First-principles data

According to r2SCAN, a neutral vacancy on the N sublattice (next to 3 Nb and 3 V) in Nb3V2N5 [#187] (relative to the pure elements, supercell of 40 atoms) has a ΔEf of 4.35 eV.